Computed values

| Compound | Case | Method | Remark | Result |
|---|---|---|---|---|
| gaseous SbMe2(iPr) | name: isopropyldimethylantimony | G0W0@ωB97X-D3(BJ)//ωB97X-D3(BJ) | not checked against measurements | binding energy of occupied level 8 (counted from the highest, with levels of like energy grouped) 14.8 eV; binding energy of occupied level 9 (counted from the highest, with levels of like energy grouped) 15.4 eV; binding energy of occupied level 10 (counted from the highest, with levels of like energy grouped) 16.5 eV; binding energy of occupied level 11 (counted from the highest, with levels of like energy grouped) 19.2 eV; binding energy of occupied level 12 (counted from the highest, with levels of like energy grouped) 21.9 eV; binding energy of occupied level 13 (counted from the highest, with levels of like energy grouped) 22.3 eV |
| gaseous BiOF | name: fluorooxobismuth | G0W0@ωB97X-D3(BJ)//ωB97X-D3(BJ) | not checked against measurements | binding energy of occupied level 8 (counted from the highest, with levels of like energy grouped) 34.8 eV |
| gaseous AlF3(NCMe) | name: (acetonitrile)trifluoroaluminium | G0W0@ωB97X-D3(BJ)//ωB97X-D3(BJ) | not checked against measurements | binding energy of occupied level 8 (counted from the highest, with levels of like energy grouped) 18.1 eV; binding energy of occupied level 9 (counted from the highest, with levels of like energy grouped) 19.7 eV; binding energy of occupied level 10 (counted from the highest, with levels of like energy grouped) 26.9 eV; binding energy of occupied level 11 (counted from the highest, with levels of like energy grouped) 31.3 eV; binding energy of occupied level 12 (counted from the highest, with levels of like energy grouped) 35.2 eV |
| gaseous Ga(OH)3 | name: trihydroxogallium | G0W0@ωB97X-D3(BJ)//ωB97X-D3(BJ) | not checked against measurements | binding energy of occupied level 8 (counted from the highest, with levels of like energy grouped) 31.0 eV |